Computed values

We ran r2SCAN-D4//PBE0-D3(BJ) on the gas-phase reaction Si(NMe2)3(Me-amd) → Si(NMe2)2(Me-amd) + NMe2 (Me-amd: N,N'-dimethylacetamidinato) (remark: not checked against measurements) and found that its reaction enthalpy for bond cleavage at 298 K is 327.1 kJ/mol.
We ran r2SCAN+rVV10//rev-vdW-DF2 on the sublimation 1/2 Cu2(C14H25N2O)2(s) → CuC14H25N2O(g) (C14H25N2O has SMILES COC(=NC1CCCCC1)[N-]C1CCCCC1) (molecular crystal, space group P21/c, 2 formula units per primitive cell) (remark: the same calculation in rev-vdW-DF2 missed its lab check on differences between like compounds) and found that its static energy of sublimation ΔE_sub, phonons and molecular vibrations excluded is 363.0 kJ/mol and its enthalpy of sublimation at 298 K is 357.1 kJ/mol.
When a surface O atom (bonded to Ti and 4 Sr; level with the surface's top heavy atom; one of 8 alike) of bare tetragonal SrTiO3(001), SrO-ended is calculated with r2SCAN+rVV10 (remark: the real surface's full reconstruction is left out), the O–Ti bond length is 1.92 Å, the shortest O-Sr bond distance is 2.75 Å and the max. O-Sr bond distance is 2.76 Å.
When F solute at the 52.2° asymmetric (3 -4 0)/(2 -11 10) boundary, Σ75, in FCC Cu (lowest arrangement found, 4.17 solute atoms per nm²) is calculated with PBEsol (remark: not checked against measurements; the solute changed the boundary's structure), the E_seg relative to the most stable site in bulk Cu, averaged per solute atom (negative if bound) is -1.43 eV.
When the third transition state in the aqueous cleavage of the Si-O bond of SiF-O at a corner of the cage Si4O6, whose other corners bear H (a cluster model of SiO2) by H3PO4 (3 further explicit waters, etchant at 1 mol/L, associative path; at this point: H transfer) is calculated with B3LYP-D4/C-PCM, the Si–O distance to the leaving group is 1.881 Å and the magnitude of the imaginary frequency ν‡ is 362 cm-1.
We ran scalar-relativistic MP2 on a pair of neutral Sc and Lu atoms in vacuum (lowest electronic state found, relative to the separate atoms) (remark: not checked against measurements) and found that its interatomic potential at 1 Å is 128.1 eV, its interatomic potential at 1.1 Å is 81.50 eV, its interatomic potential at 1.2 Å is 52.40 eV, its interatomic potential at 1.3 Å is 33.96 eV, its interatomic potential at 1.8 Å is 3.175 eV and its interatomic potential at 2 Å is 0.828 eV.
When the fragmentation of Ta(CH3C(CH2)CH3)(CH3)3Cl into Ta(CH3)3Cl and CH3C(CH2)CH3 (all adsorbed) on the aluminum-terminated (110) facet of Al3Ta is calculated with rev-vdW-DF2, the length of the breaking Ta-C bond in the transition state is 3.94 Å, the modulus of the imaginary harmonic frequency of the transition structure on a rigid slab is 66 cm-1, the Bader charge on the adsorbate in the transition state (net) is -2.41 e and the ΔZPE‡ (forward) is -0.05 eV.
We ran RPBE on the Σ59 (7-13)[11-2] symmetric tilt grain boundary in CsCl-type NiAl (remark: not checked against measurements) and found that its separation energy is 2.82 J m⁻².
We ran ωB97M-V//ωB97X-D3(BJ) on gaseous WCl5(OEt) (name: pentachloro(ethoxo)tungsten) (remark: not checked against measurements) and found that its vertical ionization energy is 10.71 eV.
When Al(acac)(CH3) adsorbed on Mo(110) (acac: acetylacetonate) is calculated with rev-vdW-DF2, the length of the longest Al-O bond within the adsorbed species is 1.87 Å, the length of the longest C-O bond within the adsorbed species is 1.41 Å and the r(C–H) within the adsorbate is 1.16 Å.
When H(C) in 4H-silicon carbide (4H polytype, quasi-cubic (k) C site, charge +1, H relaxed off the site, no free-carrier scattering, 1e20 defects/cm³) is calculated with HSE06 (partly with r2SCAN force constants) + T-matrix and Boltzmann transport (remark: the same calculation in r2SCAN missed its lab check on dopants that give free carriers; the defect's scattering is probably a little low; from a small supercell, whose images affect the defect strongly; rough, as an atom is too loosely held to be harmonic), the mean phonon-defect scattering rate τ⁻¹ at 2 THz from the force-constant perturbation VK alone is 10 ns⁻¹, the mean phonon-defect scattering rate τ⁻¹ at 3 THz from the force-constant perturbation VK alone is 380 ns⁻¹, the mean phonon-defect scattering rate τ⁻¹ at 4 THz from the force-constant perturbation VK alone is 130 ns⁻¹, the mean phonon-defect scattering rate τ⁻¹ at 6 THz from the force-constant perturbation VK alone is 230 ns⁻¹, the mean phonon-defect scattering rate τ⁻¹ at 8 THz from the force-constant perturbation VK alone is 160 ns⁻¹ and the mean phonon-defect scattering rate τ⁻¹ at 12 THz from the force-constant perturbation VK alone is 110 ns⁻¹.
When an In atom (bonded to 5 O; to 6 O without the defect; 3.77 Å from the defect) at an O vacancy holding one H (charge -1; as H on metal; the missing O was bonded to 1 In and 2 Zn; nearest metals Zn at 1.9 Å, Zn at 2.2 Å, In at 2.4 Å, In at 2.8 Å and Zn at 3.1 Å) in amorphous indium gallium zinc oxide with an atomic ratio of In:Ga:Zn = 2:1:3 is calculated with HSE06 on r2SCAN geometries (remark: such values missed their lab check, which had only other elements; a learned potential made the glass; it may ionize in a larger cell; metals trap two of the electrons, and in HSE06 such forms are almost never as stable as charge +1), the ¹¹⁵In quadrupolar coupling constant C_Q is -224 MHz.
When an O atom (bonded to 1 Ga and 2 Zn; 2.58 Å from the defect) at interstitial H (charge -1; as H on metal; nearest metals Zn at 1.7 Å, In at 2.0 Å, Zn at 2.1 Å, Ga at 2.7 Å and Ga at 3.4 Å) in InGaZnO4 quenched into the amorphous state at 270 K ps⁻¹ is calculated with HSE06 on r2SCAN geometries (remark: such values missed their lab check; a learned potential made the glass; usually not the lowest form at this charge), the C_Q(¹⁷O) is 4.92 MHz.
We ran transition-state theory on r2SCAN+rVV10 on H2 adsorbed on methylated amorphous SiO2 (a model of SiOCH), with 2.8 Si-CH3 and 1.4 OH per nm², carrying the product of O-H* + Mo(NtBu)2(NMe2)2 → O-Mo(NtBu)2(NMe2)* + HNMe2 (1.45 nm² cell) (remark: not checked against measurements; one patch of a glass that a learned potential made; the reference surface relaxed to a lower form; the slab may have a lower form) and found that its decadic logarithm of the molecular desorption rate constant in s⁻¹ at 450 °C is 13.1.
When Ge-doped monoclinic Hf0.25Zr0.75O2 (P21/c) with 6.25% of cation sites substituted (stress-free, one quasi-random Zr23Hf7Ge2O64 cell) is calculated with LDA (remark: not checked against measurements), the ε∞ (mean) is 5.19.
We ran r2SCAN+rVV10//rev-vdW-DF2 on hydrogen transfer from adsorbed SiHN(CH3)2 to the Si-terminated TiSi(210) surface (b < c < a setting) to form adsorbed SiN(CH3)2 (remark: not checked against measurements) and found that its ΔEr (each adsorbed species calculated separately) is 0.21 eV.
When the etch step (*Ge)3GeH + H2O(g) + H2O(g) → (*Ge)2GeH(OH) + *GeH + H2O(g) (H2O breaking the Ge-Ge back bond, with a second H2O as the proton's relay) on Ge(111), with one H on each top Ge atom (1.25 nm² cell) is calculated with r2SCAN+rVV10 (remark: its k-points omit Γ, so the gap may be too wide), the slab LUMO energy vs. vacuum after reaction, with any gas-phase product removed is -3.01 eV.
We ran r2SCAN with a full core hole on an O atom (neighbours Ga at 1.81 Å (which has 4 O), Ga at 1.85 Å (4 O), Zn at 1.95 Å (4 O)) in amorphous indium gallium zinc oxide with an atomic ratio of In:Ga:Zn = 2:1:2 (defect-free, quenched sample 1, 1 eV broadening, energy scale calibrated to ZnO's measured peak) (remark: not checked against measurements; a learned potential made the glass) and found that its cross section at the 1st of 3 maxima in the O K-edge NEXAFS spectrum is 1.04 Mb, its maximum cross-section σ_max of O K-edge absorption peak 2 of 3 is 1.00 Mb and its O K-edge XANES peak cross-section (peak 3 of 3) is 0.48 Mb.
When initially bare amorphous HfO2, after replacing 2.5 O per nm² by S (1.20 nm² cell) is calculated with rev-vdW-DF2//r2SCAN+rVV10 (remark: a rebuilt layer, which a real surface needn't reach; one patch of a glass that a learned potential made), the E_vac(modified) − E_vac(unmodified), each relative to the potential deep in the slab is 0.30 eV.
We ran HSE06 on r2SCAN geometries on an O atom (bonded to 3 In; 3.32 Å from the defect) at an O vacancy (charge +2; the missing O was bonded to 4 In; nearest metals In at 2.2 Å, In at 2.3 Å, In at 2.3 Å, In at 2.7 Å and In at 3.6 Å) in amorphous-phase In2O3 (remark: such values missed their lab check; a learned potential made the glass; includes a lasting rearrangement of the glass) and found that its C_Q(¹⁷O) is 5.29 MHz.
We ran PBEsol on D019 Al3Y (P6_3/mmc) and found that its a-axis lattice constant is 6.215 Å and its c-axis lattice parameter is 4.5839 Å. Experiment gives it a = 6.299, c = 4.584 Å (hexagonal, low-temperature).
We ran r2SCAN on the (Si(Hf)–H(i)) defect complex in ordered Hf0.5Zr0.5O2 (Pc) (polar orthorhombic phase, Hf and Zr in alternate (001) planes, charge -1, C1 symmetry, local vibrational mode: the 4th highest of 6, a bend or wag of H across its bond to Si) (remark: its lab check passed, but had no case like this) and found that its harmonic vibrational frequency is 889 cm-1, its harmonic wavenumber for ²⁸Si → ³⁰Si isotopic substitution at the Si atom of the defect is 884 cm-1 and its ω_harm (¹⁶O→¹⁸O, one O at 1.64 Å from defect Si) is 871 cm-1.
When a free-standing 0.8 nm thick (110) film of CoAl (cobalt aluminide) (Pm-3m) (4 atomic layers, with 8.9 O atoms/nm² adsorbed in an ordered layer on the top face) is calculated with RPBE on rescaled PBEsol geometries (remark: this method missed its lab check on elements' work functions), the average work function of the top and bottom surfaces is 5.19 eV.
We ran r2SCAN on r2SCAN+rVV10 geometries on an N atom (in C6H18N3Si; bonded to 2 C and Si) of reacted SiH(NMe2)3 (split into C6H18N3Si (on Ir) and H (on Ir)) on bare Ir(111) surface (coverage 0.98 per nm²) (remark: other products may be lower; the hole is probably overscreened in this small cell) and found that its Bader atomic charge q(N) in the core-hole final state, hole charge counted is -1.31 e and its core-hole-induced increase in the adsorbate's Bader electron count (overestimates CT) is 0.72.
We ran r2SCAN on V(Rh) in RhSi (rhodium silicide) (P2_13) (remark: this method missed its lab check on diffusion in compounds) and found that its activation barrier for hopping is 2.81 eV and its sum of defect formation energy and migration barrier, stoichiometric crystal at 300 °C is 3.95 eV.
We ran r2SCAN-D4//PBE0-D3(BJ) on the gas-phase reaction ZnH(OiPr) → Zn + iPrOH (remark: not checked against measurements) and found that its ΔH‡_298K for a single step is 248.8 kJ/mol.
We ran r2SCAN on the CsCl-type IrAl(110)/7.9 O atoms per nm²/CsCl-type IrAl(110) junction (listed from the bottom up, close-packed rows parallel) (remark: this method missed its lab check; an idealized interface; it has moments that may be an artifact; a lower structure may exist) and found that its smallest work of separation among the possible fracture planes is 2.81 J m⁻².
We ran r2SCAN+rVV10 on an N atom (in a molecule with no bond to the surface; bonded to H and 3 C; donating an H bond to O) of intact adsorbed NMe3 on (111) face of TiN with a full O adlayer, one-third H-capped, occupying the positions of the missing next N layer (coverage 1.08 per nm²) (remark: an idealized termination) and found that its N–H bond length is 1.16 Å, its N–C bond length is 1.47 Å, its H···O hydrogen-bond length (as donor) is 1.31 Å and its Δz above the uppermost heavy atom of the adsorbate-free surface is 2.4 Å.
We ran LAK on r2SCAN geometries on an O atom (bonded to 1 In, 1 Ga and 2 Zn at 1.89 to 2.25 Å) in amorphous indium gallium zinc oxide with an atomic ratio of In:Ga:Zn = 1:3:2 (defect-free, quenched sample 7) (remark: such values missed their lab check; a learned potential made the glass) and found that its C_Q(¹⁷O) is 1.52 MHz.
When D0a Cu3Al (with the a axis shorter than b) is calculated with RPBE (remark: not checked against measurements), the resistivity–mean free path product for transport along a, constant-λ approximation is 7.09 ×10⁻¹⁶ Ω m², the ρλ along the b axis at constant λ is 8.38 ×10⁻¹⁶ Ω m², the ρ₀λ product along c (constant mean free path approximation) is 7.92 ×10⁻¹⁶ Ω m² and the orientation-averaged ρ₀λ figure of merit in the constant-mean-free-path approximation is 7.76 ×10⁻¹⁶ Ω m².
We ran DD-PBE0 on HSE06 geometries on Mg on Al's site in wurtzite AlN (P63mc) (charge 0, spin 1/2, about C3v symmetry, nucleus: Al with 4 N at 1.89 to 1.90 Å, 4.24 Å from the atom with the most spin, mean of 6 alike) (remark: the isotropic part lacks core polarization) and found that its isotropic hyperfine parameter a for ²⁷Al is -1.10 MHz and its axial hyperfine coupling constant b of ²⁷Al with A∥ = a + 2b is 0.51 MHz.
When an N atom (bonded to 2 H and C, and to Al of the surface) of intact adsorbed aniline on bare Al(111) surface (coverage 0.91 per nm²) is calculated with r2SCAN on r2SCAN+rVV10 geometries, the ground-state QTAIM charge of N is -1.41 e, the Bader atomic charge q(N) in the core-hole final state, hole charge counted is -1.41 e and the core-hole-induced increase in the adsorbate's Bader electron count (overestimates CT) is 0.46.